DFT results

hybrid DFT (HSE06) predicts that W on In's site next to a vacancy of Zn in InGaZnO4 (P2/m) (Ga and Zn ordered in rows, charge 0, spin 1/2, on the In site with 6 O at a mean 2.19 Å, about C1 symmetry, nucleus: In with 6 O at 2.15 to 2.22 Å, 3.32 Å from the atom with the most spin) (remark: sensitive to the k-mesh) has a quadrupole coupling eQVzz/h of ¹¹⁵In of 165 MHz, a field-gradient asymmetry η of 0.41, a net spin on the atom (in its Voronoi cell) of 0.007 electrons, a net s spin on the atom (in its PAW sphere) of 0.007 electrons and a net p spin on the atom (in its PAW sphere) of 0.002 electrons.